First-principles data

Task: estimate the r²SCAN+U result for AlMoO$_3$ in No. 194.
Answer: elastic shear modulus 89 GPa and E-modulus 234 GPa

Q: What does DFT (r2SCAN) give for Li$_4$Ga$_2$Al in No. 166?
A: The magnetic moment per atom is 0.00 μ_B/atom.

Task: estimate the r²SCAN+rVV10 result for Sr$_2$B$_6$O$_{11}$ in No. 2.
Answer: formation energy -2.77 eV/atom

Q: What does DFT (r2SCAN) give for RaNiO3 in P4mm?
A: The magnetic moment per atom is 0.00 μ_B/atom.

Q: What does r²SCAN+rVV10 give for CsGe$_2$Br$_5$(10$\bar{1}$) in No. 1?
A: The γ$_{surf}$ is 0.21 J/m^2.

Q: What does DFT (r2SCAN) give for BeSb$_2$ in No. 141?
A: The mean atomic volume is 26.1 Å³ per atom.

Task: estimate the Boltzmann equation in r²SCAN+rVV10 result for WSeS in No. 187 (temperature: 300).
Answer: Tr(κ$_L$)/3 at room temperature from DFT (r2SCAN) and the Boltzmann transport equation 76.98 W m-1 K-1, r2SCAN+vdW average phonon linewidth-to-frequency ratio at room temperature 0.2 % and relative coherence contribution to the lattice thermal conductivity at room temperature (BTE, r2SCAN) 0.00 %

Task: estimate the DFT (PBEsol) result for Au$_5$Si$_3$ in No. 44.
Answer: formation energy 0.09 eV/atom

Q: What does DFT (r2SCAN) give for BaHg$_5$(10$\bar{1}$2) in No. 191?
A: The workfunction is 3.25 eV.

Q: What does DFT (r2SCAN) give for ScPt$_3$Ga$_6$ in No. 193?
A: The crystallographic density D$_x$ is 10.65 g cm⁻³, the E$_{compound}$ − E$_{competing}$ phases is 176 meV atom⁻¹, the E$_{coh}$ is 4.39 eV/atom and the density of states at the Fermi level is 0.45 per eV per atom.

Task: estimate the G0W0 from r²SCAN, with spin-orbit coupling where it matters, averaged at 300 K, over all directions result for HfO$_2$ in No. 60 (start: r²SCAN, carriers: holes).
Answer: direction-averaged hole mass from G0W0 3.10 m₀

Task: estimate the r²SCAN+U result for Tl$_3$MnO$_3$ in No. 2.
Answer: formation energy -1.14 eV/atom

Q: What does hybrid DFT (HSE06) give for CrF$_2$ in No. 136?
A: The highest zone-centre vibrational wavenumber from HSE06, excluding the LO shift is 461 1/cm, the integrated molar absorption coefficient of the strongest IR line at the HSE06 level is 324 km/mol per formula unit, the total IR intensity per unit volume (HSE06) is 15.41 km/mol per Å³, the HSE06 IR intensity ratio I$_{max}$/ΣI is 49 % and the strongest IR-active phonon frequency from the HSE06 hybrid functional is 419 1/cm.

Task: estimate the DFT (r2SCAN) result for Li$_5$Sn$_2$ in No. 166.
Answer: crystallographic density D$_x$ 3.57 g cm⁻³, E$_{compound}$ − E$_{competing}$ phases -2 meV atom⁻¹ and density of states at the Fermi level 0.15 per eV per atom
When Li5Sn2 (R-3m) is measured, the density is 3.54 g/cm³ (rhombohedral, from lattice constants).

Q: What does DFT (r2SCAN) give for NbMoZn$_4$Ga$_2$ in No. 123 (remark: the magnetic order is undecided)?
A: The maximum on-site magnetic moment is 0.56 μ_B, the J$_s$ is 0.06 T, the spin polarization ratio at the Fermi energy (absolute value) is 55 % and the magnetic energy difference ΔE = E$_{other}$ − E$_{FM}$ (lowest-energy other order) is 1.1 meV per magnetic atom.

Task: estimate the DFT (r2SCAN) result for Al$_6$TeO$_{12}$ in No. 148.
Answer: crystallographic density D$_x$ 4.74 g cm⁻³, E$_{compound}$ − E$_{competing}$ phases 51 meV atom⁻¹ and E$_{coh}$ 5.87 eV/atom

Q: What does optB86b-vdW give for TaSe$_2$ in No. 166?
A: The formation energy is -0.77 eV/atom.

Q: What does DFT (r2SCAN) give for ScAl$_3$N$_4$ in No. 38?
A: The crystallographic density D$_x$ is 3.31 g cm⁻³, the E$_{compound}$ − E$_{competing}$ phases is 201 meV atom⁻¹ and the E$_{coh}$ is 5.82 eV/atom.

Q: What does r²SCAN+rVV10 give for La$_5$Sn$_3$O in No. 140?
A: The maximum on-site magnetic moment is 0.07 μ_B, the J$_s$ is 0.04 T and the spin polarization ratio at the Fermi energy (absolute value) is 60 %.

Task: estimate the r²SCAN+rVV10 result for Tl3TmF6 in P2_1/c.
Answer: formation energy -2.93 eV/atom

Q: What does Meep, on r²SCAN with the gap of HSE06 give for Cd3Ga2Si2P4S4 in P-4?
A: The metalens zone efficiency at 633 nm is 76 %.

Q: What does r²SCAN+rVV10 give for InSi$_2$P in No. 58?
A: The computed smallest direct band-gap energy E$_g$,dir is 1.01 eV.

Q: What does DFT (r2SCAN) give for SiBCP(11$\bar{2}$0) in No. 156?
A: The E$_{vac}$ − E$_{VBM}$ is 5.05 eV.

Task: estimate the DFT (r2SCAN) result for Sr$_5$La$_{19}$Bi$_3$S$_{29}$ in No. 1.
Answer: magnetic moment per atom 0.00 μ_B/atom